Simulation summary

ωB97M-V without VV10//ωB97X-D3(BJ) run on gaseous Rh(NH2)(chd), name: amido(1,3-cyclohexadiene)rhodium finished: dipole moment = 1.18 D
r²SCAN+rVV10//rev-vdW-DF2 run on surface reaction CHCCHCC_ads → CCHCC_ads + CH_ads over Ru(0001) (remark: not checked against measurements) finished: energy change of the surface reaction, each species adsorbed on its own = -0.01 eV
ωB97M-V/SMD//B3LYP-D4 run on first transition state in the aqueous oxidation of the Si-Si bond of Si(OH)F-Si on an edge of a ten-atom cage cut from silicon and capped with H, as on a (100) face (a cluster model of silicon) by H2O2, 3 further explicit waters, etchant at 1 mol/L, multistep oxidation; at this point: Si-O forms and H transfer finished: Wiberg bond order (WBO) of the silicon–silicon bond to the leaving group = 0.89, partial charge on the central Si from IAO population analysis = 1.15 e, IAO charge on the leaving Si = -0.03 e, Si-O Wiberg bond order (forming bond) = 0.36
ωB97M-V//ωB97X-D3(BJ) run on the gas-phase ion-pair formation e⁻ + PhNO2 → C6H4NO2⁺ (SMILES O=[N+]([O-])c1[c]cccc1) (rearranged) + H⁻ + e⁻, parent molecule: nitrobenzene (remark: not checked against measurements) finished: thermodynamic energy threshold E_thr at 0 K = 11.71 eV
scalar-relativistic LDA run on single gas-phase pair of neutral Ag and Sb atoms, lowest electronic state found, spin-unrestricted (remark: unlike r2SCAN's) finished: net number of unpaired electrons at 0.5 Å = 2
PBEsol ΔSCF on r²SCAN+rVV10 geometries run on clean (-111)-oriented monoclinic HfO2 surface, Si atom (in C3H10NSi; bonded to N and 3 C) of reacted SiMe3(NHSiMe3) (split into C3H9Si (on O) and C3H10NSi (on Hf)), coverage 0.76 per nm² (remark: not checked against measurements; other products may be lower) finished: core-level Si 2p3/2 binding-energy shift (relative to Si bonded to N and 3 C in gaseous SiMe3(NHSiMe3)) = -0.74 eV
PBEsol ΔSCF on r²SCAN+rVV10 geometries run on clean RuAl(110) surface, surface Al atom (bonded to 6 Ru and 4 Al, and to Cl of the adsorbate; level with the adsorbate-free surface's top heavy atom) beside adsorbed atomic Cl, coverage 1.00 per nm² (remark: its lab check passed, but had no case like this) finished: XPS chemical shift of Al 2p3/2 from the substrate component = 0.65 eV
ωB97X-D3(BJ) run on product complex of the gas-phase protolysis Rh(C2H4)2Cp + N2H4 → Rh(NH2NH)(C2H4)2 + CpH, singlet finished: scissile Rh–C bond distance = 2.18 angstrom, Mayer bond order for the rhodium–carbon bond that undergoes cleavage in the reaction = 1.18, scissile H–N bond distance = 2.83 angstrom, Mayer bond order for the hydrogen–nitrogen bond that undergoes cleavage in the reaction = 0.00, r(Rh–N) for the bond made in the reaction = 2.01 angstrom, Rh-N Mayer bond order (bond formed by the reaction) = 1.22
B2GP-PLYP-D3(BJ)//ωB97X-D3(BJ) run on electron-induced dipolar dissociation of gaseous SiH2(OSiH3) into H⁻ and SiH(OSiH3)⁺ (remark: not checked against measurements) finished: thermodynamic energy threshold E_thr at 0 K = 10.17 eV
PBEsol on HSE06 geometries run on bixbyite In2O3, Si–N complex (Si_In–N_O), charge +3, spin 1/2, on the In site with 6 O at a mean 2.19 Å, about C1 symmetry, nucleus: In with 6 O at 2.12 to 2.31 Å, 3.21 Å from the atom with the most spin finished: CQ(¹¹⁵In) = 169 MHz, Voronoi spin population of the atom = 0.011 electrons
ωB97M-V//PBE0-D3(BJ) run on the gas-phase reaction CH3C(CH3)C(CH3)CH3 → dmbd + H2, dmbd: 2,3-dimethylbutadiene (remark: this method missed its lab check on main-group barriers) finished: ΔH‡ at 298 K for one step = 262.2 kJ/mol
PBEsol run on dimerized Ge(100)-(2×1) slab with one Ge–OH and one Ge–H bond per dimer (all Ge–OH on the same side of the row), band of the torsion of OH bonded to Ge (the lower in wavenumber of 2 such; one mode per cell) at the reacting site after the step O-H* + Hf(NEtMe)4 → O-Hf(NEtMe)3* + HNEtMe, 1.3 nm² cell (remark: not checked against measurements; the product may have lower forms) finished: absolute IR intensity A per cell (E-field perpendicular to the surface) = 2.3 km/mol